Simulation summary

compound	system	theory	remark	result
the reaction MoO2Br2* → MoO2Br* + Br* on Si-terminated tetragonal MoSi2(112) precovered with 7.3 H per nm²	1.24 nm² cell	r2SCAN+rVV10//rev-vdW-DF2	the same calculation in rev-vdW-DF2 missed its lab check on clean surfaces' barriers; the surface itself rearranges; the layer rearranges into a higher form than its reference, and a lower one may exist; the saddle has no imaginary mode on a rigid slab	E_TS − E_IS, with the adsorbed reactant as initial state 1.02 eV
the reaction Hf(NH2)Br3* → Hf(NH)Br3* + H* on Hf/N-terminated HfN(100)	-	RPBE//rev-vdW-DF2	-	E_TS − E_IS, with the adsorbed reactant as initial state 1.43 eV
reaction MoO2(acac)2* → MoO(acac)2* + O* on Mo(110) precovered with 9.1 CO per nm²	1.75 nm² cell, acac: acetylacetonate	r2SCAN+rVV10//rev-vdW-DF2	the same calculation in rev-vdW-DF2 missed its lab check on clean surfaces' barriers; the barrier may be too high, as the path starts above the reactants' lowest state	E_TS − E_IS, with the adsorbed reactant as initial state 0.71 eV; transition-state energy referenced to the vapor-phase reactant -3.68 eV
surface reaction CCHCHCC_ads → CHCHC_ads + C2_ads at the Si/Ti-terminated (0001) surface of Ti₅Si₃	-	optB88-vdW//rev-vdW-DF2	the same calculation in rev-vdW-DF2 missed its lab check; the program warned about an electronic state	E_TS − E_IS, with the adsorbed reactant as initial state 1.05 eV